Compound & Symmetry & Case & Method & Remark & Result \\
\hline
4H-SiC & P6$_{3}$mc & F$_{C}$–N$_{C}$ complex, 4H polytype, charge -1, spin 1/2, on the hexagonal site of C and the quasi-cubic site of C, about C1 symmetry, nucleus: C with 4 Si at 1.88 to 1.93 Å, 1.93 Å from the atom with the most spin & r2SCAN on HSE06 geometries & in a test radical the isotropic part was over 25% off the all-electron value & isotropic ¹³C hyperfine coupling constant 29.5 MHz; axial component b of the carbon-13 hyperfine tensor (A∥ = a + 2b) 2.84 MHz \\
C & Fd$\bar{3}$m & point defect F$_{C}$, charge 0, spin 3/2, about C3v symmetry, nucleus: C with 4 C at 1.47 to 1.55 Å, 1.47 Å from the atom with the most spin, mean of 3 alike & HSE06 & a state with opposed spins is lower; not HSE06's ground state & isotropic ¹³C hyperfine coupling constant -10.8 MHz; axial component b of the carbon-13 hyperfine tensor (A∥ = a + 2b) 0.51 MHz; Voronoi atomic spin population ρ -0.002 electrons; PAW-sphere s spin population of the atom -0.005 electrons; PAW-sphere p spin population of the atom -0.020 electrons \\